We ran harmonic transition-state theory on RPBE//rev-vdW-DF2 on the reaction SiIOH* → SiOH* + I* on Si-terminated tetragonal WSi2(112) and found that its lg(k_fwd/s⁻¹) at 200 °C is 11.2, its lg(k_fwd/s⁻¹) at 300 °C is 11.5 and its lg(k_fwd/s⁻¹) at 400 °C is 11.6.

When the reaction Hhfac* → hfac* + H* on Al-terminated θ-CuAl2(001) (Hhfac: hexafluoroacetylacetone (enol), hfac: hexafluoroacetylacetonate) is calculated with harmonic transition-state theory on rev-vdW-DF2 (remark: this method missed its lab check on barriers), the lg(k_fwd/s⁻¹) at 200 °C is 6.6, the lg(k_fwd/s⁻¹) at 300 °C is 7.8, the lg(k_fwd/s⁻¹) at 400 °C is 8.7 and the log10 of the reactive sticking probability at 300 °C is 0.0.

When the decomposition of SiClF* into SiF* and Cl* over Ni/Si-terminated NiSi(010) (lattice constants ordered b < a < c) is calculated with harmonic transition-state theory on r²SCAN+rVV10//rev-vdW-DF2 (remark: the same calculation in rev-vdW-DF2 missed its lab check on barriers; the surface itself rearranges), the lg(k_fwd/s⁻¹) at 200 °C is 7.1, the lg(k_fwd/s⁻¹) at 300 °C is 8.1, the lg(k_fwd/s⁻¹) at 400 °C is 8.7 and the log10 of the site-normalized backward rate constant in s⁻¹ at unit coverages, 300 °C is 5.2.

We ran harmonic transition-state theory on r²SCAN+rVV10//rev-vdW-DF2 on the cleavage of adsorbed CHCHCCHC into adsorbed CHCCCHC and one H adatom on the Si-terminated (021) face of TiSi2 in the C49 structure (lattice constants ordered a < c < b) (remark: the same calculation in rev-vdW-DF2 missed its lab check on barriers; the saddle has no imaginary mode on a rigid slab) and found that its lg(k_fwd/s⁻¹) at 200 °C is -6.0, its lg(k_fwd/s⁻¹) at 300 °C is -2.5 and its lg(k_fwd/s⁻¹) at 400 °C is 0.0.